Ba2CuO3 (space group Immm) | an independent-particle absorption spectrum (r2SCAN+U) | photovoltaic efficiency limit for an absorber thickness of 100 nm 26.1 %
SrCuO2 (space group Cmcm) | an independent-particle absorption spectrum (r2SCAN+U) | photovoltaic efficiency limit for an absorber thickness of 100 nm 21.1 %